{"compound": "a-ZrO2/a-Al2O3 stack", "system": "O atom (bonded to 3 Al at 1.75 to 1.93 Å; 1.2 Å from the defect's centre; 3.2 Å into the amorphous Al2O3 from the interface) at an O vacancy (charge +2; 3.1 Å into the amorphous Al2O3 from the interface) in a stack", "method": "HSE06 ΔSCF", "remark": "atoms' shifts narrowly missed their lab check; one small model of the interface; includes a wider rearrangement of the stack; atoms move off their sites; the defect has rebonded away from its first site", "O 1s core-level shift relative to the same atom in the defect-free structure [eV]": 1.24}
{"compound": "bare Cu(100)", "system": "ordered monolayer of the carboxylic acid C19H38O2 (R-COOH → RCOO* + ½ H2, R = octadecyl), 3.94 molecules per nm², 1 per cell", "method": "optB88-vdW on rev-vdW-DF2 geometries", "remark": "not checked against measurements; noisy by about 0.05 eV", "bare-substrate work function [eV]": 4.82}
{"compound": "gas-phase dissociation ZnEt(vinyl) → Zn(vinyl) + C2H5", "method": "CCSD(T)//ωB97X-D3(BJ)", "remark": "not checked against measurements", "bond cleavage energy at 0 K [eV]": 3.03}
{"compound": "gaseous C2F⁺", "system": "cation of: fluoroethynyl radical", "method": "ωB97M-V//ωB97X-D3(BJ)", "GS spin multiplicity": 3}
{"compound": "EtCOOH adsorbed on TiN(111), with a full layer of O in the places of the next N", "system": "coverage 1.08 per nm², intact", "method": "rev-vdW-DF2", "remark": "not checked against measurements; an idealized termination; at best metastable, as a reacted form is lower in r2SCAN+rVV10; a bond of the surface opens", "E_ad (negative values indicate attraction to the surface) [eV]": -0.72}
{"compound": "the aqueous cleavage of the B-O bond of B(OH)2-OSi(OH)3 (a cluster model of borosilicate glass) by water (helped by H2SO4)", "system": "3 further explicit waters, etchant at 1 mol/L, its parts already together, associative path", "method": "ωB97M-V/SMD//B3LYP-D4", "remark": "this method missed its lab check; in ωB97M-V/SMD it lies below a neighboring minimum, so is no barrier from that side", "Gibbs free energy of TS2 (2 H transfers) relative to the separated reactants at 25 °C [kJ mol⁻¹]": 48.8}
{"compound": "rutile GeO2", "space_group": "P42/mnm, no. 136", "system": "N interstitial migration, path: the lowest for long-range travel, charge -1", "method": "DFT (PBEsol)", "remark": "not checked against measurements", "barrier height for migration [eV]": 1.97, "migration volume (positive if pressure raises the barrier) [Å³]": -3.4, "dE_m/dε for in-plane biaxial strain, (001) plane (ε > 0 in tension) [meV/%]": 190, "min. dE_m/dε over orientations (uniaxial stress ∥ [100], tensile ε > 0) [meV/%]": 22, "upper limit over orientations of the slope of hopping barrier versus tensile strain, uniaxial loading along [100] [meV/%]": 73}
{"compound": "monoclinic HfO2", "space_group": "P21/c", "system": "Ti on Hf's site next to interstitial O, in its lowest form at each charge", "method": "DD-r²SCAN", "remark": "not checked against measurements", "V_rel (q = 0) [Å³]": -3.9, "formation energy sensitivity to equibiaxial tensile strain in the (001) plane for the defect with charge 0, ∂E_form/∂ε [meV/%]": 97, "dE_f/dε (uniaxial stress ∥ [100], tensile ε > 0, q = 0) [meV/%]": 66}